Simulation summary

formula & symmetry & system & functional & remark & net magnetization [μB/atom] & experiment \\
\hline
Ti$_{3}$WN$_{4}$ & Pmm2 & - & mBEEF & - & 0.24 & - \\
InCo$_{2}$Cr & I4/mmm & - & DFT (PBEsol) & - & 0.78 & InCo2Cr (Fm-3m): saturation moment per atom = 0.295 μB (at 4.2 or 5 K) \\
CsCl-type PdMn & - & +1.2% biaxial strain in the (001) plane & hybrid DFT (HSE06) & not the ground state & 2.37 & - \\
AgNi$_{5}$ & Cmmm & on the lattice of Ni5In & r2SCAN+rVV10 & - & 0.58 & - \\
Ni3Zn3Si & R-3m & on the lattice of Ni3Zn3Ga & DFT (r2SCAN) & - & 0.00 & - \\
MnGeF$_{6}$ & P$\bar{1}$ & - & HISS & - & 0.00 & - \\
Ir$_{2}$Fe$_{3}$Cr$_{3}$N$_{2}$ & Fmmm & - & PBEsol+SOC & doubtful & 0.28 & - \\
Co6ZnGaPb4 & P6/mmm & - & DFT-LDA & doubtful & 0.29 & - \\
TaTiO$_{4}$ & I4$_{1}$md & - & hybrid DFT (HSE06) & - & 0.17 & - \\
Cu$_{5}$W & R32 & - & DFT (PBEsol) & - & 0.10 & - \\
Fe2Al3 & P-3m1 & on the lattice of Fe2Ga3 & optB88-vdW & - & 0.69 & - \\
Co$_{5}$Cr & Cmmm & - & DFT (r2SCAN) & - & 1.78 & - \\
YCo2SiAs & I4mm & on the lattice of YCo2SiP & DFT (PBEsol) & - & 0.06 & - \\
Y$_{2}$EuO$_{4}$I & P4/mmm & on the lattice of EuSb2O4I & hybrid DFT (HSE06) & - & 0.75 & - \\
FeSr$_{2}$O$_{2}$F$_{2}$ & I4/mmm & -2.4% uniaxial strain along [110] & hybrid DFT (HSE06) & - & 0.57 & - \\
Pt$_{6}$Fe$_{3}$Sc$_{2}$Zr & C2/m & - & HISS & - & 0.72 & - \\
ordered TiCd$_{0.75}$Hg$_{0.25}$ & I4/mmm & - & DFT-LDA & - & 0.00 & - \\
FeLu$_{2}$KS$_{6}$ & R$\bar{3}$ & - & hybrid DFT (HSE06) & - & 0.30 & - \\
Fe$_{2}$Sr$_{2}$OSe$_{2}$F$_{2}$ & I4/mmm & at 8 GPa & DFT-LDA & - & 0.80 & - \\
GaCo$_{2}$Ge & Fm$\bar{3}$m & - & rev-vdW-DF2 & - & 0.31 & - \\
MnScAlS2Se2 & P1 & - & LDA+U & - & 0.71 & - \\
CuPd$_{3}$Fe$_{2}$ & P4/mmm & on the lattice of Fe2Pd3Au & WC & - & 1.15 & - \\
CoCu8 & I4/mmm & - & r2SCAN+rVV10 & - & 0.20 & - \\
MnPd3 & R-3m & - & DFT (r2SCAN) & - & 1.21 & - \\
RbNiPF6 & P3 & - & PBEsol0 & - & 0.22 & - \\
CsErS2 & R-3m & -1.2% biaxial strain in the (0001) plane & r2SCAN0 & - & 0.75 & - \\
AgPdTi$_{2}$ & Fm$\bar{3}$m & - & HSEsol & - & 0.75 & - \\
AlPdRuMn & F$\bar{4}$3m & - & hybrid DFT (HSE06) & not the ground state & 1.15 & - \\
Pd$_{3}$Cu$_{3}$V$_{2}$ & C222 & - & DFT (PBEsol) & not the ground state & 0.23 & - \\
Sn$_{2}$CuAu$_{2}$Co & Immm & +1.5% uniaxial strain along [100] & DFT (r2SCAN) & not the ground state & 0.31 & - \\
CoErSi & P4/nmm & - & r2SCAN+SOC & - & 1.10 & - \\
NiMgO$_{2}$ & Pmmm & -4.5% uniaxial strain along [001], other dimensions held & DFT (PBEsol) & - & 0.00 & - \\